| Crystal | Space group | System | Functional | Result |
|---|---|---|---|---|
| orthorhombic Mo2C | Pbcn | osmium on the molybdenum site | r2SCAN meta-GGA | net Bader charge of osmium -0.05 e; μ(Os) 0 Bohr magnetons; defect relaxation volume -1.4 Å³; nearest Os–C separation 2.07 Å |
| cubic Ni3Si | Pm-3m | osmium on the silicon site | r2SCAN meta-GGA | net Bader charge of osmium -0.14 e; μ(Os) 0.81 Bohr magnetons; defect relaxation volume 5.1 Å³; nearest Os–Ni separation 2.48 Å |
| orthorhombic Ni2Si | Pnma | osmium on the silicon site | r2SCAN meta-GGA | net Bader charge of osmium -0.28 e; μ(Os) 0.65 Bohr magnetons; defect relaxation volume 6.1 Å³; nearest Os–Ni separation 2.41 Å; nearest Os–Si separation 2.67 Å |
| RhAl | Pm-3m | Os migration by the vacancy mechanism, on Rh's site, paired with a vacancy of Rh | r2SCAN meta-GGA | osmium Bader net charge in the minimum-energy state -2.98 e; m_Os, lowest-energy state 0 Bohr magnetons; defect relaxation volume in the ground state -4.0 Å³; nearest osmium-aluminum separation in the lowest-energy state 2.56 Å; nearest osmium-rhodium separation in the lowest-energy state 2.99 Å |
| hexagonal WC | P-6m2 | osmium diffusing by the vacancy mechanism, on the C sublattice, in a pair with one C vacancy | r2SCAN meta-GGA | q_Bader(Os) at the transition state -0.98 e; transition-state osmium magnetic moment 0.01 Bohr magnetons; relaxation volume ΔV_rel at the transition state 16.8 Å³; shortest Os-C interatomic distance at the saddle point 2.19 Å; shortest Os-W interatomic distance at the saddle point 2.32 Å |